compound	space group	case	functional	remark	result
tetragonal Zn$_{2}$SnGeAs$_{4}$	I$\bar{4}$, No. 82	-	HSEsol	-	directionally averaged hole effective mass (harmonic mean) 0.118 m_0; ΔE$_{mix}$ vs. I$\bar{4}$2d ZnSnAs$_{2}$ and I$\bar{4}$2d ZnGeAs$_{2}$ 5.547 meV atom⁻¹
MgCd3Te4	P-43m	-	r²SCAN	-	computed max. energy gap near E$_{F}$ 1.609 eV; computed energy separation between the highest filled and lowest empty states 1.609 eV
tetragonal intermetallic Sc$_{8}$SnBi$_{3}$	I4mm, No. 107	-	GGA-PBEsol	-	density of electronic states g(E) within roughly 0.4 eV on either side of the Fermi level 0.869 states/eV per atom; ΔE$_{mix}$ vs. P4/nmm Sc$_{2}$Sn and P4/nmm Sc$_{2}$Bi -7.356 meV atom⁻¹
tetragonal magnesium cadmium zinc sulfide Mg$_{6}$CdZnS$_{8}$	P4/mmm, No. 123	V$_\text{Mg}$ (q = 0) (site 2 of 3), supercell size: 32 atoms, reference: pure elements	HSE	doubtful: it includes the strain energy of another functional's geometry	defect formation energy 6.1 eV
chalcopyrite ZnSnAs2	I-42d	Ge substituting for Zn, 1 in 8	GGA-PBEsol	doubtful	energy of substitution 1.4 eV
tetragonal intermetallic Ti$_{2}$Ru$_{3}$Ga	P4/mmm, No. 123	-	GGA-PBEsol	-	compression modulus 233 GPa
rhombohedral intermetallic Au$_{6}$InBi$_{5}$	R32, No. 155	-	TM	-	density of electronic states g(E) within roughly 0.4 eV on either side of the Fermi level 0.411 states/eV per atom
orthorhombic intermetallic AgInBi	Immm, No. 71	(001) surface, film thickness 11.7 Å	DFT-LDA	-	work function 4.6 eV
tetragonal intermetallic Mn$_{3}$Ni	I4/mmm, No. 139	(100) surface, film thickness 3.5 Å	AM05	-	surface energy per unit area 3.6 J/m²
Ti3VFe4	P4/mmm	Mn substituting for Fe (8-fold site), 1 in 16	PBEsol+DMFT	-	max. long-lived d moment (PM state) 0.519 μ_B; maximum instantaneous local moment of a d shell 1.902 μ_B
orthorhombic TiBr$_{2}$Cl	Ama2, No. 40	-	r2SCAN+D3(BJ)	-	volume per atom 27 Å³ per atom
monoclinic hafnium ruthenium iron carbide HfRu$_{2}$FeC	P2/m, No. 10	-	DFT-LDA	-	density of electronic states g(E) within roughly 0.4 eV on either side of the Fermi level 0.564 states/eV per atom
BaRh2Ge2	I4/mmm	As substituting for Ge, 25% As	PBEsol+DMFT	-	max. long-lived d moment (PM state) 0.014 μ_B; maximum instantaneous local moment of a d shell 1.179 μ_B
Zn6HgMgSeSTe6	Cm, #8	-	GGA-PBEsol	-	volume per atom 27 Å³ per atom
ScGeSbTe4	Cm	-	rev-vdW-DF2	-	volume per atom 30 Å³ per atom
cubic intermetallic V$_{3}$Ir	Fm$\bar{3}$m, No. 225	(110) surface, film thickness 10.5 Å	HISS+SOC	-	work function 4.9 eV